DFT results

We ran PBEsol on La4PAsSb2 in P2/m (+1% uniaxial strain along [001]) and found that its calculated band gap is 0.0 eV.